Computed values

When a surface P atom (bonded to 3 In, and to Si of the adsorbate; 0.3 Å below the adsorbate-free surface's top heavy atom) beside the adsorbed product of the step Si2Cl6 → SiCl3* + SiCl3* (SiCl3 = trichlorosilyl) on bare, unpassivated (110) InP (surface coverage 0.68 nm⁻²) is calculated with HSE06 ΔSCF on r²SCAN+rVV10 geometries (remark: its lab check passed, but had no case like this; the product may have lower forms), the binding energy E_b of the phosphorus 2p3/2 level with respect to the vacuum level of the surface without adsorbates (calibrated to one measured line) is 134.21 eV and the P 2p3/2 core-level shift with respect to the substrate line is 0.87 eV.